(3NH2 + NH3)/AlN(0001) with one adsorbate on each top-layer Al, O atom (in CO2; bonded to C; accepting an H bond from N) of reacted CO2 (turned into CH2NO2 (with NH2 from the slab, on Al)), adsorbate coverage of 1.00 per nm² | r2SCAN ΔSCF on r2SCAN+rVV10 geometries (remark: its lab check passed, but had no case like this; the slab has an unscreened polarization field; the slab's own field lowers the top's lines by roughly 0.55 eV against the substrate's; other products may be lower) | BE(O 1s) relative to E_vac of the surface prior to adsorption (single-line experimental calibration) 535.45 eV
monoclinic HfO2(001) between Ti3AlC(001) electrodes, O atom (bonded to 2 Hf at 2.01 to 2.02 Å and 1 Ti at 2.11 Å; 2.9 Å from the defect's centre; 2.1 Å into the monoclinic HfO2(001) from the electrode's outer plane) at interstitial B (0.6 Å outside the electrode's outer plane) in a stack | LAK ΔSCF on r2SCAN geometries (remark: atoms' shifts narrowly missed their lab check; one small model of the interface; the stack's own moments are left out; the oxide's binding energies are probably too high) | O 1s core-electron binding energy (CEBE) from the Fermi level, with one-line calibration to experiment 530.63 eV
amorphous InGaZnO4 with 6.9 OH per nm², surface O atom (bonded to Ga and In, and to Hf of the adsorbate; 0.4 Å below the adsorbate-free surface's top heavy atom) beside reacted Hf(NEtMe)4 (turned into C12H33HfN4 (with H from the slab, on Ga and O)), coverage 0.43 per nm² | PBEsol ΔSCF on r2SCAN+rVV10 geometries (remark: its lab check passed, but had no case like this; one small patch, and a learned potential made the glass; the surface is metastable, as it has a lower form; other products may be lower) | BE(O 1s) relative to E_vac of the surface prior to adsorption (single-line experimental calibration) 534.67 eV | O 1s binding energy shift relative to the substrate peak 0.03 eV
bare (0001) surface of α-Al2O3, surface O atom (bonded to 5 Al; 2.1 Å below the adsorbate-free surface's top heavy atom; one of 3 alike) beside reacted SiMe2Cl2 (split into C2H6ClSi (on O) and Cl (on Al)), adsorbate coverage of 0.73 per nm² | HSE06 ΔSCF on r2SCAN+rVV10 geometries (remark: its lab check passed, but had no case like this; other products may be lower) | BE(O 1s) relative to E_vac of the surface prior to adsorption (single-line experimental calibration) 535.78 eV | O 1s binding energy shift relative to the substrate peak 0.54 eV
(001)-oriented anatase TiO2 after surface hydroxylation (4.7 × 10¹⁴ terminal OH groups/cm²), O atom (bonded to C, and to Ti of the surface) of intact adsorbed EtCOOH, adsorbate coverage of 0.78 per nm² | PBEsol ΔSCF on r2SCAN+rVV10 geometries (remark: the real surface's full reconstruction is left out) | BE(O 1s) relative to E_vac of the surface prior to adsorption (single-line experimental calibration) 537.73 eV | O 1s binding energy shift relative to the substrate peak 2.04 eV
bare GaN(10-10) surface, O atom (in C5HF6O2; bonded to C, and to Ga of the surface; O-C 1.38 Å, O-surface Ga 1.89 Å) of reacted hexafluoroacetylacetone (enol) (split into C5HF6O2 (on Ga and N) and H (on N)), adsorbate coverage of 1.01 per nm² | HSE06 ΔSCF on r2SCAN+rVV10 geometries (remark: its lab check passed, but had no case like this; other products may be lower) | BE(O 1s) relative to E_vac of the surface prior to adsorption (single-line experimental calibration) 535.69 eV
bare W(110), O atom (bonded to C, and to 2 W of the surface; one of 2 alike) of intact adsorbed W(CO)6, coverage 0.88 per nm² | PBEsol ΔSCF on r2SCAN+rVV10 geometries (remark: its lab check passed, but had no case like this; partly dissociated, with a bond stretched by over 18%; at best metastable, as a reacted form is lower) | E_B(O 1s) (E_F = 0, calibrated to one experimental line) 531.47 eV
hydroxylated rutile-phase SnO2(110) with 4.7 on-top OH and 4.7 bridging OH per square nanometre, surface O atom (bonded to 2 Sn, and to In of the adsorbate; 0.7 Å below the adsorbate-free surface's top heavy atom) beside the adsorbed product of the step O-H* + InMe3 → O-InMe2* + CH4, adsorbate coverage of 0.78 per nm² | r2SCAN ΔSCF on r2SCAN+rVV10 geometries (remark: its lab check passed, but had no case like this; the product may have lower forms) | BE(O 1s) relative to E_vac of the surface prior to adsorption (single-line experimental calibration) 535.82 eV | O 1s binding energy shift relative to the substrate peak -0.18 eV | O 1s CLS in the initial-state approximation, relative to the substrate peak -0.24 eV | final-state contribution to the O 1s core-level shift relative to the substrate peak 0.06 eV
hydroxylated α-cristobalite SiO2(101) (single silanols, 4.9 OH/nm²), surface O atom (bonded to H and Si, and to Fe of the adsorbate; donating an H bond to O; 0.3 Å below the adsorbate-free surface's top heavy atom) beside the adsorbed product of the step Fe(CO)5 → Fe(CO)4* + CO, adsorbate coverage of 0.61 per nm² | HSE06 ΔSCF on r2SCAN+rVV10 geometries (remark: its lab check passed, but had no case like this; the product may have lower forms; less sure, as electrons probably drifted into a level that the hole pulls down) | BE(O 1s) relative to E_vac of the surface prior to adsorption (single-line experimental calibration) 538.97 eV | O 1s binding energy shift relative to the substrate peak 1.02 eV
hydroxylated (001) surface of monoclinic ZrO2 with 7.5 bridging OH groups per nm², surface O atom (bonded to H and 2 Zr, and to Zr of the adsorbate; level with the adsorbate-free surface's top heavy atom) beside the adsorbed product of the step O-H* + Zr(NEtMe)4 → O-Zr(NEtMe)3* + HNEtMe, adsorbate coverage of 0.93 per nm² | r2SCAN ΔSCF on r2SCAN+rVV10 geometries (remark: its lab check passed, but had no case like this; the product may have lower forms) | BE(O 1s) relative to E_vac of the surface prior to adsorption (single-line experimental calibration) 536.86 eV | O 1s binding energy shift relative to the substrate peak 1.84 eV | O 1s CLS in the initial-state approximation, relative to the substrate peak 0.86 eV | final-state contribution to the O 1s core-level shift relative to the substrate peak 0.98 eV
orthorhombic Hf0.5Zr0.5O2 capacitor with W(001) electrodes and 6.0 excess oxygen atoms per nm², O atom (bonded to 2 W at 2.03 to 2.45 Å and 2 Hf at 2.12 to 2.35 Å; 2.4 Å from the defect's centre; 1.7 Å into the orthorhombic Hf0.5Zr0.5O2 from the electrode's outer plane that the polarization points away from) at interstitial H (0.9 Å outside the electrode's outer plane that the polarization points away from) in a stack | PBEsol ΔSCF on r2SCAN geometries (remark: atoms' shifts narrowly missed their lab check; one small model of the interface; the stack has a lower, rebuilt form; the oxide's binding energies are probably too high) | O 1s core-electron binding energy (CEBE) from the Fermi level, with one-line calibration to experiment 530.29 eV
(OH + H)/Si(100)-(2×1) (one pair per dimer, all OH on one side of the row), O atom (in a molecule with no bond to the surface; bonded to H and O; accepting an H bond from O, donating an H bond to O; one of 2 alike) of intact adsorbed H2O2, adsorbate coverage of 0.85 per nm² | HSE06 ΔSCF on r2SCAN+rVV10 geometries (remark: the surface is metastable, as it has a lower form; at best metastable, as a reacted form is lower; less sure, as electrons probably drifted into a level that the hole pulls down; a charge-transfer final state, so the main line may lie higher) | BE(O 1s) relative to E_vac of the surface prior to adsorption (single-line experimental calibration) 537.95 eV